At the PBEsol level, In3Ga3AlP7 [R3m] shows an elastic constant C13 of 40.89 GPa, an elastic constant C33 of 151.6 GPa, an elastic constant C44 of 35.80 GPa, a Hill-averaged Poisson ratio of 0.272, a HV (empirical estimate) of 6.136 GPa and a longitudinal sound velocity vl (polycrystalline) of 5.537 km s⁻¹.

At the LDA level, RbCuS [P6_3/mmc] shows an elastic constant C13 of 21.47 GPa, an elastic constant C33 of 73.83 GPa, an elastic constant C44 of 22.61 GPa, a Hill-averaged Poisson ratio of 0.260, a longitudinal sound velocity vl (polycrystalline) of 4.516 km s⁻¹ and a S-wave velocity of the polycrystalline material of 2.573 km s⁻¹.